1. chalcopyrite BeGeP2: r2SCAN + SOC split-off energy Δso 0.079 eV, valence-band spin splitting 0.00 meV, conduction-band spin splitting 0.00 meV
2. LaHPo (space group P-6m2): r2SCAN + SOC split-off energy Δso 1.82 eV, valence-band spin splitting 4 meV, α (VB spin splitting) 0.08 eV Å, conduction-band spin splitting 0.00 meV